IrSi [Pnma], MnP-type structure, axes b < a < c, in tension along [001], other stresses relaxed
functional: DFT-r2SCAN
bond distance r_Ir–Si (bond with the largest elongation, ε_tensile = 12.5%): 2.660 Å
bond distance r_Ir–Si (bond with the largest elongation, ε_tensile = 15%): 2.709 Å
bond distance r_Ir–Si (bond with the largest elongation, ε_tensile = 17.5%): 2.791 Å
bond distance r_Ir–Si (bond with the largest elongation, ε_tensile = 18.8%): 2.816 Å
bond distance r_Ir–Si (bond with the largest elongation, ε_tensile = 20%): 2.738 Å